Formula	System	Method	Remark	⁷¹Ga NMR quadrupolar coupling parameter C_Q [MHz]	ηQ
In-Ga-Zn oxide (amorphous, 10:1:1 metal atomic ratio)	Ga atom (bonded to 4 O; 3.89 Å from the defect) at an O vacancy (charge +2; the missing O was bonded to 4 In; nearest metals In at 2.1 Å, In at 2.4 Å, In at 2.4 Å, In at 2.7 Å and In at 3.6 Å)	DFT (r2SCAN)	such values missed their lab check; a learned potential made the glass	-15.6	0.63